DFT results

an In dangling bond (backed by two P and one O) near the interface of Al2O3 on In-terminated InP(001), 0.4 Å into the InP from interface 1, the upper cation-terminated (001) face of InP against Al2O3; HSE06 (remark: one site in one model; includes a wider rearrangement of the stack; this method failed its lab check on Si and SiC); E_t − E_v (+1/0), InP 1.32 eV; (+1/0) charge transition level below the CBM of InP 0.01 eV; (+1/0) charge transition level above the a-Al2O3 VBM 3.03 eV; separation between the amorphous Al2O3 conduction-band edge and the +1/0 trap level, E_C − E_t 2.40 eV
phosphorus occupying an indium lattice site near the interface of HfO2 on In-terminated InP(001), 3.6 Å into the InP from interface 1, the upper cation-terminated (001) face of InP against HfO2, at a site bonded to 4 P; r2SCAN (remark: one site in one model; a metastable level in HSE06; includes a wider rearrangement of the stack; its depth differs with its charge; the same calculation in HSE06 missed its lab check); E_t − E_v (+1/0), InP 0.61 eV